DFT results

Within r²SCAN, an O atom (bonded to 1 In and 2 Ga; 3.49 Å from the defect) at an O vacancy (charge 0; the missing O was bonded to 3 Ga; nearest metals Ga at 1.5 Å, Ga at 1.6 Å, Ga at 2.6 Å, Ga at 3.5 Å and Zn at 3.5 Å) in amorphous In-Ga-Zn-O (In:Ga:Zn = 1:4:1) (remark: such values missed their lab check; a learned potential made the glass) is found to have a C_Q (e²qQ/h) of ¹⁷O of 5.35 MHz and a quadrupolar asymmetry of 0.40.
a near-interface Se vacancy with one extra N atom in the a-Al2O3/1L WSe2 stack (1.6 Å from interface 1, on the WSe2 monolayer side) was studied in TASK (remark: one site in one model; shallow levels aren't counted; includes a wider rearrangement of the stack), where its most stable charge state for EF at the valence band maximum of monolayer WSe2 equals 0.00 e and its net charge of the most stable defect state when the Fermi level is aligned with the CBM of the WSe2 monolayer equals -1 e.
A C atom (bonded to 3 H and N; one of 10 alike) of intact adsorbed Ta(NMe2)5 on F–Si(100)(2×1) with one Si–F bond per dimer atom (θ = 0.85 nm⁻²) was studied in PBEsol ΔSCF on r2SCAN+rVV10 geometries (remark: its lab check passed, but had no case like this; at best metastable, as a reacted form is lower), where its binding energy Eb of the carbon 1s level with respect to the vacuum level of the surface without adsorbates (calibrated to one measured line) equals 290.91 eV.
The Sc_Sn defect in rutile tin dioxide (charge 0, spin 1/2, about Cs symmetry, nucleus: Sn with 6 O at 2.01 to 2.18 Å, 2.18 Å from the atom with the most spin) was studied in DD-PBE0 on HSE06 geometries (remark: the isotropic part lacks core polarization), where its ¹¹⁹Sn isotropic hyperfine parameter equals 101 MHz and its ¹¹⁹Sn dipolar hyperfine coupling T (A∥ = a_iso + 2T) equals 5.44 MHz.
adsorbed SiCl2I2 on Ni–Si-terminated NiSi(010) (lattice constants ordered b < a < c) was studied in rev-vdW-DF2, where its shortest I–Ni bond length between adsorbate and surface equals 2.64 Å, its shortest I–Si bond length between adsorbate and surface equals 2.88 Å, its Cl–Si bond distance in the adsorbate equals 2.06 Å and its largest Si-I bond length inside the adsorbate equals 2.60 Å.
Au_1 on W(211) was studied in transition-state theory on RPBE with PBEsol's prefactor (remark: the same calculation in r2SCAN+rVV10 missed its lab check on barriers), where its per-path rate constant for hopping in the lowest-barrier direction at 25 °C equals 3.4e+07 s⁻¹, its per-path rate constant for hopping in the lowest-barrier direction at 100 °C equals 2.5e+08 s⁻¹, its per-path rate constant for hopping in the lowest-barrier direction at 250 °C equals 2.4e+09 s⁻¹ and its per-path rate constant for hopping in the lowest-barrier direction at 400 °C equals 8.3e+09 s⁻¹.
Within PBE0-D3(BJ)//ωB97X-D3(BJ), the gas-phase dissociation Mg(OH)(Me-amd) → Mg(Me-amd) + OH (Me-amd: N,N'-dimethylacetamidinato) (remark: not checked against measurements) is found to have a bond dissociation energy at 0 K of 4.65 eV.
(Zn, Mo)-codoped w-GaN with Zn on 25% and Mo on 8.33% of cation sites (zero stress, single Ga32Zn12Mo4N48 SQS, homogeneous polarization switching via the nonpolar h-BN-like phase) was studied in LDA (remark: not checked against measurements; an electronic state is unsure; a structure has almost no gap, so the k-mesh may be too coarse; a structure wasn't relaxed in its final electronic state), where its ΔEsw (switching barrier) equals 319.6 meV per formula unit and its energy of the switched state relative to the initial state, with the dopant sites unchanged equals 15.0 meV per formula unit.
N2* cracking to 2 atomic N* on a Ti5Si3(0001) slab with an Si/Ti mixed termination was studied in rev-vdW-DF2 (remark: the program warned about an electronic state), where its breaking N–N bond length in the transition state equals 1.83 Å, its magnitude of the imaginary frequency at the transition state in the rigid-slab approximation equals 483 cm^-1, its net QTAIM charge on the adsorbate in the transition state equals -2.38 e and its zero-point energy correction to the forward activation energy equals -0.05 eV.
Within transition-state theory on r2SCAN+rVV10, the etch step (*Ge)2(*GeH)Ge(OH) + HF(g) + HF(g) → (*Ge)(*GeH)GeF(OH) + *GeH + HF(g) (HF breaking the Ge-Ge back bond, with a second HF as the proton's relay) on OH/H-terminated Ge(100)-(2×1) (one of each per dimer, all OH on one side of the row) (at the Ge whose 2.44 Å bond ruptures, initially bound to O at 1.80 Å and to Ge at 2.44, 2.45 and 2.52 Å, lateral cell area 1.28 nm²) (remark: this method missed its lab check on barriers; the relay never takes the proton) is found to have a log₁₀[k(25 °C)/s⁻¹] for reaction from the adsorbed complex of -16.9, a log₁₀[k(250 °C)/s⁻¹] for reaction from the adsorbed complex of -3.7 and a log₁₀[k(600 °C)/s⁻¹] for reaction from the adsorbed complex of 3.4.
The K_Ta defect in TaSi2 (tantalum disilicide) [P6222] was studied in r²SCAN (remark: not checked against measurements), where its solution energy of K relative to bulk K and bulk Ta equals 7.17 eV.
an adlayer of P(CH3)3 on Al/Cu-terminated θ-CuAl2(101) (periodic surface cell of 1.41 square nanometres) was studied in rev-vdW-DF2 (remark: the surface itself rearranges; at best metastable in rev-vdW-DF2; a forced packing, past saturation), where its work function at a coverage of 4.3 per nm² equals 2.25 eV and its Δq_Bader per adsorbate (mean, negative for electron gain) at 4.3 nm⁻² equals 0.01 e.
Within ωB97M-V/SMD//B3LYP-D4, HF2⁻-mediated Si–N bond breaking in the SiF3-NHSiH3 cluster model of silicon nitride in water (microsolvated by 2 extra waters, 1 mol/L etchant, associative route) (remark: this method missed its lab check; a deeper minimum may come first, from which it would be higher; ωB97M-V's Si-N barriers are far below those from measured etch rates) is found to have a ΔE‡_elec(gas) contribution to ΔG‡ (25 °C) of -0.7 kJ/mol, a ΔΔG‡_solv (continuum model, 25 °C) of 41.2 kJ/mol, a ΔZPE term of the free-energy barrier ΔG‡ at 25 °C of -4.5 kJ/mol, a finite-temperature enthalpy correction to the Gibbs free energy barrier (without ZPVE) at 25 °C of 2.0 kJ/mol and a ΔG‡ − ΔH‡ at 25 °C (entropic term, −TΔS‡) of -8.0 kJ/mol.
a Si vacancy near the interface of Al2O3 on Si(001) (8.6 Å into the Si from interface 1, the upper (001) face of Si against Al2O3, at a site bonded to 4 Si) was studied in r²SCAN (remark: one site in one model; one charge is only metastable; the defect moves or rebonds away from this site; the same calculation in HSE06 missed its lab check), where its -1/-2 CTL with respect to the VBM of Si equals 0.83 eV.
Within r2SCAN+rVV10, polar orthorhombic (Pca21) ZrO2 with La on 6.25% of the cation sites and Ta on 6.25% of the cation sites ((001) film at +2% biaxial strain, one quasi-random Zr28La2Ta2O64 cell, uniform polarization reversal with oxygen crossing the cation planes, through Pbcm) is found to have a volume per cation at the transition state of 34.35 Å³ and a calculated band gap (at the transition state) of 3.85 eV.
the aqueous reaction S(O)2(OH)(OOH) + H16OSi10 (SMILES O[Si]12[SiH2][SiH]3[SiH2][SiH]([SiH2][SiH]([SiH2]3)[SiH2]1)[SiH2]2) → H2SO4 + H16O2Si10 (SMILES O[Si]12O[SiH2][SiH]3[SiH2][SiH]([SiH2][SiH]([SiH2]3)[SiH2]1)[SiH2]2) (undissociated molecules at 1 mol/L in pure water, no explicit solvent) was studied in r2SCAN-D4/SMD//B3LYP-D4 (remark: checked against only a few measurements), where its G(products) − G(reactants) at 25 °C equals -502.3 kJ/mol.